HfZrAsP (P63mc) | r²SCAN | nearest-neighbour bond length d(Hf–P): 2.56 Å | nearest-neighbour bond length d(Zr–P): 2.59 Å | nearest-neighbour bond length d(Hf–As): 2.76 Å
PdAu3 (I4/mmm) | r²SCAN | C11: 188 GPa | C12: 133 GPa | C13: 157 GPa | C33: 185 GPa | C44: 54.1 GPa | C66: 22.1 GPa